First-principles data

Formula & Symmetry & Method & Remark & Heat of formation [eV per atom] \\
\hline
SnMnSb$_{2}$O$_{8}$ & Cmmm & PBEsol & not the ground state & -1.51 \\
GaFe & Pm-3m & rev-vdW-DF2 & - & -0.10 \\
Zn$_{2}$Cd$_{5}$Se$_{3}$Te$_{4}$ & R3m & r2SCAN-L & doubtful: it includes the strain energy of another functional's geometry & -0.60 \\
TcBa$_{2}$O$_{4}$ & I4/mmm & r2SCAN & doubtful: two programs disagree under PBEsol & -2.52 \\
In$_{4}$AgPt$_{2}$ & R-3m & r2SCAN & - & -0.43 \\
Zn$_{3}$Pb$_{3}$SeTe$_{5}$ & P3m1 & r2SCAN+rVV10 & doubtful: it includes the strain energy of another functional's geometry & -0.38 \\
Zr$_{3}$C$_{4}$ & Immm & SOGGA11 & - & -0.35 \\
Cu3In4Sn & P4mm & r2SCAN & - & 0.11 \\
Pb3HgS4 & P4/mmm & PBEsol & - & -0.42 \\
Ni$_{4}$GeSi & P4/mmm & RPA@r2SCAN & - & -0.18 \\
CuSc$_{2}$Ge$_{3}$ & P-6m2 & LDA & - & -0.53 \\
ZrTiFe2Ir2Ga2 & P-4m2 & PET-OMat-S (machine-learned potential) & - & -0.57 \\